Calculated properties

monoclinic Mg<sub>3</sub>Te<sub>2</sub>S [Cc] was studied in DFT (LDA) (remark: doubtful: it includes the strain energy of another functional's geometry), where its ΔH<sub>mix</sub> relative to MgTe (F-43m) and MgS (F-43m) equals 21.35 meV/atom.